DFT results

| formula | case | theory | remark | quadrupole coupling C_Q of ⁶⁷Zn [MHz] | field-gradient asymmetry η |
|---|---|---|---|---|---|
| amorphous InGaZnO4 of low density (5.53 g/cm³) | Zn atom (bonded to 5 O; 3.89 Å from the defect) at an O vacancy (charge 0; the missing O was bonded to 2 In, 1 Ga and 1 Zn; nearest metals Zn at 1.5 Å, Ga at 1.6 Å, In at 2.3 Å, In at 2.6 Å and Zn at 3.8 Å) | r²SCAN | such values missed their lab check; a learned potential made the glass | -19.3 | 0.02 |